Computed values

| compound | system | theory | remark | lower-bound estimate of lg[R(H-terminated Si(110))/R(SiO2)], T = 250 °C | lower-bound estimate of lg[R(H-terminated Si(110))/R(SiO2)], T = 350 °C | upper limit of the uptake-rate contrast in decades, H-terminated Si(110) over SiO2, at 250 °C | upper limit of the uptake-rate contrast in decades, H-terminated Si(110) over SiO2, at 350 °C |
|---|---|---|---|---|---|---|---|
| Si(110), with one H on each top Si atom versus amorphous SiO2 with 4.1 OH per nm² | initial uptake of tricarbonyl(trimethylenemethane)ruthenium with no inhibitor, precursor at 10 Pa | transition-state theory on HSE06-D3(BJ)//r²SCAN+rVV10 (no better than guessing on published processes) | r2SCAN+rVV10 missed its lab check on sticking probabilities; first steps on ideal surfaces, not a film's selectivity; one patch of a glass that a learned potential made; the limits are for a further step that takes 1 s or no time; the reference surface relaxed to a lower form; the slab has a lower form; this approach missed its lab check on selectivity | -10.6 | -8.6 | -6.5 | -3.1 |